With r²SCAN+D3(BJ), we obtain for monoclinic C4H12Ag2N4O8Pt (P2_1/c) (under 1.5 GPa) (remark: doubtful) a mh* (harmonic average over directions) of 0.921 m0.